r²SCAN+rVV10 gives amorphous C64Si22H14 at 2.324 g/cm³ (remark: a learned potential made the glass; this method failed its lab check; its conductivities tend to be low) a vibrational thermal conductivity at 600 K in the Allen–Feldman model of 1.29 W/mK.

r²SCAN+rVV10 predicts that amorphous Si59Ba28Mg13 oxynitride with 43% N (remark: a learned potential made the glass) has a density ρ of 3.85 g/cm³.